Within r2SCAN, Ga3Pd12Mo (P4/mmm) is found to have a shortest Pd–Ga bond length of 2.66 angstrom, a shortest Mo–Pd bond length of 2.72 angstrom and a NN Pd–Pd separation of 2.72 angstrom.

C12H19Cl3N2O (P1) was studied in r2SCAN+rVV10, where its shortest H–O bond length equals 0.98 angstrom, its shortest H–N bond length equals 1.01 angstrom, its shortest C–H bond length equals 1.08 angstrom, its shortest C–N bond length equals 1.37 angstrom, its NN C–C separation equals 1.38 angstrom and its shortest C–Cl bond length equals 1.73 angstrom.